Relaxed structures from a DFT study of PH3 adsorbed on bare NiO(100)

They can include metastable forms and reference structures, such as a clean host or a free molecule. Learned potentials proposed many of the starting structures, and made any amorphous part.

A slab (H3Ni48O48P), relaxed in r2SCAN+rVV10 with the first 32 atoms held:
100
Lattice="11.7369 0 0 0 11.7369 0 0 0 21" pbc="T T F"
O 1.479 1.464 5
O 4.413 1.464 5
O 7.348 1.464 5
O 10.282 1.464 5
Ni 0.016 2.931 5.016
Ni 2.951 2.931 5.016
Ni 5.885 2.931 5.016
Ni 8.819 2.931 5.016
O 1.479 4.398 5
O 4.413 4.398 5
O 7.348 4.398 5
O 10.282 4.398 5
Ni 0.016 5.865 5.016
Ni 2.951 5.865 5.016
Ni 5.885 5.865 5.016
Ni 8.819 5.865 5.016
O 1.479 7.332 5
O 4.413 7.332 5
O 7.348 7.332 5
O 10.282 7.332 5
Ni 0.016 8.799 5.016
Ni 2.951 8.799 5.016
Ni 5.885 8.799 5.016
Ni 8.819 8.799 5.016
O 1.479 10.266 5
O 4.413 10.266 5
O 7.348 10.266 5
O 10.282 10.266 5
Ni 0.016 11.733 5.016
Ni 2.951 11.733 5.016
Ni 5.885 11.733 5.016
Ni 8.819 11.733 5.016
Ni 1.467 1.46 7.061
Ni 4.393 1.459 7.063
Ni 7.332 1.464 7.057
Ni 10.266 1.464 7.057
O 2.931 2.934 7.057
O 5.867 2.933 7.055
O 8.799 2.931 7.059
O 11.731 2.933 7.056
Ni 1.463 4.398 7.057
Ni 4.399 4.398 7.057
Ni 7.333 4.399 7.058
Ni 10.265 4.399 7.058
O 2.931 5.865 7.058
O 5.865 5.865 7.059
O 8.799 5.865 7.059
O 11.733 5.865 7.059
Ni 1.463 7.332 7.057
Ni 4.399 7.332 7.057
Ni 7.333 7.332 7.058
Ni 10.265 7.331 7.058
O 2.931 8.796 7.056
O 5.867 8.797 7.055
O 8.799 8.799 7.059
O 11.73 8.796 7.055
Ni 1.467 10.269 7.06
Ni 4.393 10.27 7.063
Ni 7.332 10.266 7.057
Ni 10.266 10.266 7.057
O 2.927 11.733 7.093
O 5.868 11.733 7.057
O 8.799 11.733 7.057
O 11.73 11.734 7.056
O 1.423 1.49 9.112
O 4.407 1.487 9.109
O 7.32 1.463 9.118
O 10.248 1.462 9.119
Ni 2.911 2.936 9.091
Ni 5.851 2.936 9.096
Ni 8.779 2.931 9.1
Ni 11.708 2.936 9.096
O 1.449 4.401 9.119
O 4.382 4.401 9.119
O 7.318 4.4 9.12
O 10.248 4.4 9.12
Ni 2.911 5.865 9.099
Ni 5.846 5.865 9.1
Ni 8.779 5.865 9.101
Ni 11.713 5.865 9.1
O 1.449 7.329 9.118
O 4.382 7.329 9.118
O 7.318 7.33 9.119
O 10.248 7.33 9.12
Ni 2.91 8.795 9.091
Ni 5.85 8.795 9.096
Ni 8.779 8.799 9.1
Ni 11.709 8.794 9.096
O 1.424 10.241 9.107
O 4.405 10.243 9.108
O 7.32 10.267 9.118
O 10.248 10.268 9.119
Ni 5.85 11.733 9.092
Ni 8.779 11.733 9.099
Ni 11.71 11.733 9.09
Ni 2.921 11.732 9.239
P 2.805 0.06 11.533
H 1.538 11.638 12.137
H 3.177 1.242 12.214
H 3.508 10.892 12.363

A slab (H3Ni48O48P), relaxed in r2SCAN+rVV10 with the first 32 atoms held:
100
Lattice="11.7369 0 0 0 11.7369 0 0 0 21" pbc="T T F"
O 1.479 1.464 5
O 4.413 1.464 5
O 7.348 1.464 5
O 10.282 1.464 5
Ni 0.016 2.931 5.016
Ni 2.951 2.931 5.016
Ni 5.885 2.931 5.016
Ni 8.819 2.931 5.016
O 1.479 4.398 5
O 4.413 4.398 5
O 7.348 4.398 5
O 10.282 4.398 5
Ni 0.016 5.865 5.016
Ni 2.951 5.865 5.016
Ni 5.885 5.865 5.016
Ni 8.819 5.865 5.016
O 1.479 7.332 5
O 4.413 7.332 5
O 7.348 7.332 5
O 10.282 7.332 5
Ni 0.016 8.799 5.016
Ni 2.951 8.799 5.016
Ni 5.885 8.799 5.016
Ni 8.819 8.799 5.016
O 1.479 10.266 5
O 4.413 10.266 5
O 7.348 10.266 5
O 10.282 10.266 5
Ni 0.016 11.733 5.016
Ni 2.951 11.733 5.016
Ni 5.885 11.733 5.016
Ni 8.819 11.733 5.016
Ni 1.458 1.459 7.062
Ni 4.397 1.464 7.057
Ni 7.332 1.464 7.057
Ni 10.27 1.461 7.06
O 2.933 2.933 7.056
O 5.865 2.931 7.059
O 8.796 2.934 7.055
O 11.734 2.934 7.056
Ni 1.464 4.398 7.057
Ni 4.398 4.398 7.058
Ni 7.331 4.399 7.058
Ni 10.266 4.398 7.057
O 2.931 5.865 7.059
O 5.865 5.865 7.058
O 8.799 5.865 7.059
O 11.733 5.865 7.058
Ni 1.464 7.332 7.057
Ni 4.398 7.331 7.058
Ni 7.331 7.331 7.058
Ni 10.265 7.332 7.057
O 2.933 8.797 7.055
O 5.865 8.799 7.059
O 8.797 8.796 7.055
O 11.733 8.796 7.057
Ni 1.459 10.271 7.063
Ni 4.397 10.266 7.057
Ni 7.332 10.265 7.057
Ni 10.27 10.27 7.061
O 2.934 11.733 7.057
O 5.865 11.733 7.057
O 8.796 11.733 7.056
O 11.73 11.733 7.093
O 1.471 1.486 9.108
O 4.385 1.463 9.118
O 7.314 1.462 9.118
O 10.227 1.489 9.107
Ni 2.915 2.935 9.096
Ni 5.845 2.931 9.1
Ni 8.775 2.935 9.096
Ni 11.713 2.935 9.091
O 1.448 4.4 9.118
O 4.384 4.399 9.119
O 7.314 4.399 9.12
O 10.252 4.401 9.119
Ni 2.911 5.864 9.1
Ni 5.845 5.865 9.101
Ni 8.779 5.864 9.1
Ni 11.714 5.864 9.099
O 1.447 7.329 9.119
O 4.384 7.33 9.12
O 7.314 7.33 9.12
O 10.252 7.328 9.119
Ni 2.917 8.794 9.096
Ni 5.845 8.799 9.1
Ni 8.773 8.793 9.096
Ni 11.713 8.793 9.09
O 1.472 10.242 9.109
O 10.225 10.239 9.112
O 4.386 10.267 9.119
O 7.313 10.268 9.119
Ni 2.915 11.734 9.092
Ni 5.845 11.733 9.099
Ni 8.776 11.734 9.09
Ni 11.724 11.736 9.238
P 11.595 11.641 11.531
H 10.331 0.113 12.127
H 0.158 10.421 12.179
H 0.598 0.745 12.395

A slab (H3Ni48O48P), relaxed in r2SCAN+rVV10 with the first 32 atoms held:
100
Lattice="11.7369 0 0 0 11.7369 0 0 0 21" pbc="T T F"
O 1.479 1.464 5
O 4.413 1.464 5
O 7.348 1.464 5
O 10.282 1.464 5
Ni 0.016 2.931 5.016
Ni 2.951 2.931 5.016
Ni 5.885 2.931 5.016
Ni 8.819 2.931 5.016
O 1.479 4.398 5
O 4.413 4.398 5
O 7.348 4.398 5
O 10.282 4.398 5
Ni 0.016 5.865 5.016
Ni 2.951 5.865 5.016
Ni 5.885 5.865 5.016
Ni 8.819 5.865 5.016
O 1.479 7.332 5
O 4.413 7.332 5
O 7.348 7.332 5
O 10.282 7.332 5
Ni 0.016 8.799 5.016
Ni 2.951 8.799 5.016
Ni 5.885 8.799 5.016
Ni 8.819 8.799 5.016
O 1.479 10.266 5
O 4.413 10.266 5
O 7.348 10.266 5
O 10.282 10.266 5
Ni 0.016 11.733 5.016
Ni 2.951 11.733 5.016
Ni 5.885 11.733 5.016
Ni 8.819 11.733 5.016
Ni 1.459 1.468 7.062
Ni 4.398 1.463 7.057
Ni 7.332 1.463 7.057
Ni 10.27 1.467 7.061
O 2.934 2.93 7.057
O 5.865 2.931 7.057
O 8.796 2.93 7.056
O 11.73 2.931 7.094
Ni 1.458 4.394 7.062
Ni 4.398 4.398 7.057
Ni 7.332 4.399 7.057
Ni 10.27 4.395 7.06
O 2.933 5.867 7.056
O 5.865 5.865 7.059
O 8.796 5.868 7.055
O 11.734 5.869 7.056
Ni 1.464 7.332 7.057
Ni 4.398 7.332 7.058
Ni 7.331 7.333 7.058
Ni 10.266 7.332 7.057
O 2.931 8.799 7.059
O 5.865 8.799 7.058
O 8.799 8.799 7.059
O 11.734 8.799 7.058
Ni 1.464 10.266 7.057
Ni 4.399 10.265 7.058
Ni 7.331 10.265 7.058
Ni 10.265 10.266 7.057
O 2.933 11.731 7.055
O 5.865 11.733 7.059
O 8.797 11.731 7.055
O 11.734 11.731 7.056
O 1.474 1.439 9.11
O 10.226 1.437 9.112
O 4.386 1.464 9.118
O 7.314 1.465 9.119
Ni 2.916 2.931 9.092
Ni 5.846 2.931 9.099
Ni 8.776 2.931 9.09
O 1.471 4.42 9.108
O 4.386 4.397 9.119
O 7.314 4.397 9.118
O 10.228 4.422 9.106
Ni 2.916 5.869 9.096
Ni 5.845 5.865 9.1
Ni 8.775 5.869 9.096
Ni 11.713 5.869 9.091
O 1.448 7.335 9.118
O 4.384 7.334 9.12
O 7.315 7.334 9.12
O 10.252 7.335 9.119
Ni 2.912 8.799 9.1
Ni 5.845 8.799 9.101
Ni 8.779 8.799 9.1
Ni 11.714 8.798 9.099
O 1.448 10.263 9.119
O 4.384 10.264 9.119
O 7.314 10.264 9.12
O 10.252 10.262 9.119
Ni 2.917 11.728 9.095
Ni 5.845 11.733 9.1
Ni 8.773 11.728 9.096
Ni 11.713 11.727 9.09
Ni 11.723 2.933 9.239
P 11.643 2.81 11.532
H 0.1 1.545 12.13
H 10.441 3.137 12.2
H 0.777 3.537 12.379
